DFT results

Calculations on BaSr₃N₂Br₂ (Pm) with LDA (VWN) (remark: doubtful: it includes the strain energy of another functional's geometry) yield a ΔE_mix vs. R-3m Sr₂NBr and R-3m Ba₂NBr of 11.25 meV/atom. Calculations on Ba₃SrN₂Br₂ (Pm) with LDA (VWN) (remark: doubtful: it includes the strain energy of another functional's geometry) yield a ΔE_mix vs. R-3m Sr₂NBr and R-3m Ba₂NBr of 10.24 meV/atom.